Computed values

We ran r²SCAN+rVV10 on SrCa3Se4 (space group P4/mmm) and found that its electrons per atom (filled shells, Se 4p) is 5.4 and its band centre from the valence band top (filled shells, Se 4p) is -1.45 eV. We ran DFT (r2SCAN) on CdAu3Rb4 (space group Pmm2) and found that its electrons per atom (filled shells, Rb 4p) is 6.0, its band centre from the Fermi level (filled shells, Rb 4p) is -12.75 eV, its electrons per atom (filled shells, Au 5d) is 9.9, its band centre from the Fermi level (filled shells, Au 5d) is -3.89 eV, its electrons per atom (filled shells, Cd 4d) is 10 and its band centre from the Fermi level (filled shells, Cd 4d) is -9.36 eV. We ran DFT (r2SCAN) on Cu2Pt5Mn (space group I4/mmm) and found that its electrons per atom (filled shells, Mn 3d) is 5.5, its band centre from the Fermi level (filled shells, Mn 3d) is -2.86 eV, its electrons per atom (filled shells, Pt 5d) is 9.0, its band centre from the Fermi level (filled shells, Pt 5d) is -3.34 eV, its electrons per atom (filled shells, Cu 3d) is 9.7 and its band centre from the Fermi level (filled shells, Cu 3d) is -2.43 eV. We ran DFT (r2SCAN) on Ga9In2Ca3 (space group Immm) and found that its electrons per atom (filled shells, Ga 4p) is 2.3 and its band centre from the Fermi level (filled shells, Ga 4p) is -3.43 eV.